DFT results

compound	case	theory	remark	result
β-Si₃N₄(0001) (NH₂: 6.0 nm⁻², NH: 6.0 nm⁻²)	band of the symmetric N-H stretch of hydrogen-bonded NH2 bonded to Si (one mode per cell) at the reacting site after the step N-H* + RuCp2 → N-Ru(C5H5)* + CpH, 1.5 nm² surface cell	DFT-PBEsol	not checked against measurements; the product may have lower forms	integrated IR absorption intensity per cell, polarised along the surface normal 1.2 km/mol
cubic zinc-blende AlN with 16.7% of the cations substituted by Ga and 16.7% by Y	relaxed lattice parameters and positions (zero stress), one Al₃₂Ga₈Y₈N₄₈ SQS, no configurational averaging	HSE06 on r2SCAN+rVV10 geometries	this method missed its lab check	calculated band gap E_g (counting any defect levels) 4.02 eV
A-La₂O₃	substitutional N impurity at the O site, total magnetization (μB): 0 for q = +1, 1 for q = 0, metastable minimum for q = 0	DFT-HSE06	one charge is never the lowest (negative U)	mass-weighted lattice relaxation ΔQ between the +1 and 0 charge states 4.29 amu^½ Å; largest atomic displacement between the +1 and 0 charge states 0.36 Å
gaseous CoF(iPr-amd)	name: (N,N'-diisopropylacetamidinato)fluorocobalt	PBE0-D3(BJ)//ωB97X-D3(BJ)	not checked against measurements; a ground state's spin is unsure	adiabatic ionization potential 7.42 eV
bare Al(111)	F atom (bonded to 2 Al of the surface; one of 2 alike) of the adsorbed product of the step WF5* → WF4* + F* (earlier: WF6 dissociates at its bond to F), coverage 0.91 per nm²	RPBE ΔSCF on r2SCAN+rVV10 geometries	its lab check passed, but had no case like this; not fully relaxed in its magnetic state; may be in another magnetic state; the product may have lower forms	F 1s BE (vs. E_F, one-point calibration to experiment) 685.81 eV
a single Nb adatom on Mo(100)	-	DFT-PBEsol	-	place-exchange energy with a surface atom -0.080 eV
otherwise Cl-covered Si(001)-2×1	reaction Ga(CH3)3(g) → Ga(CH3)2* + CH3* (dissociative adsorption) at the two atoms of one dimer (bare Si and bare Si), 2.36 nm² cell	r2SCAN+rVV10	-	length of the newly formed Ga–Si bond in the product 2.45 Å; length of the newly formed C–Si bond in the product 1.88 Å
Cr at the coincidence-site interface formed by Ru(0001) and WC-structure TaN(0001) with Ta termination	1 solute per 1.01 nm², 16:13 surface unit cell match, twist angle 13.9°, TaN strain 2.2% and 2.2%	RPBE	the same calculation in r2SCAN missed its lab check; an idealized interface, with no sites tried inside the TaN; the conductor would break within itself first	free-surface minus interface segregation energy per solute atom (Rice-Wang, negative = embrittling), with the solute on the TaN fracture surface 0.48 eV